Task: estimate the r²SCAN with HSE06 band edges result for N$_{\mathrm{In}}$ in AlInN$_{2}$ [Pna2$_{1}$].
Answer: zero phonon line (hole capture at charge +1) 1.40 eV, relaxation energy (hole capture at charge +1) 0.59 eV, mean phonon energy (hole capture at charge +1) 63 meV, lower bound on the Huang Rhys factor (hole capture at charge +1) 9.4, classical barrier to nonradiative capture (hole capture at charge +1) 0.28 eV and emission peak if radiative (hole capture at charge +1) 0.81 eV

Task: estimate the r²SCAN with HSE06 band edges result for O$_{\mathrm{i}}$ in pyrochlore Ti$_{2}$Tm$_{2}$O$_{7}$ (in the growth that favours it most) (remark: further charges may be stable).
Answer: formation energy with Fermi level at valence band top (charge 0) 3.04 eV and formation energy with Fermi level at valence band top (charge -2) 5.14 eV